Compound; Symmetry; System; Method; Result
monoclinic thallium molybdate (Tl2MoO4); C2, no. 5; -; r²SCAN; "depth of the self-trapped electron's level 1.69 eV; electron self-trapping energy 0.60 eV"
monoclinic VCr2Te4; C2/m, no. 12; (20-1) face; r²SCAN; "adsorption energy of H by r2SCAN 0.60 eV; adsorption energy of OH by r2SCAN 0.116 eV; adsorption energy of H less that of OH by r2SCAN 0.48 eV"